Crystal  Symmetry  Method  Calculated band-gap energy [eV]
HgCd2SeTe2  I-4m2  HSE06 hybrid DFT  0.81